[r2SCAN+rVV10 shifted to the HSE06 gap] monoclinic CsAuSiSe3 in C2/m: theoretical E_onset − Eg = 0.86 eV, energy at which direct absorption first reaches 10 per micrometre = 3.76 eV, coefficient of direct absorption for 589 nm light = 0.00 per μm, ideal solar cell efficiency for a 0.5 μm thick absorber with direct absorption only = 3.8 %
[r2SCAN shifted to the HSE06 gap] rhombohedral Na4BeP2 in R-3m: theoretical E_onset − Eg = 0.84 eV, energy at which direct absorption first reaches 10 per micrometre = 3.13 eV, coefficient of direct absorption for 589 nm light = 0.18 per μm, ideal solar cell efficiency for a 0.5 μm thick absorber with direct absorption only = 10.0 %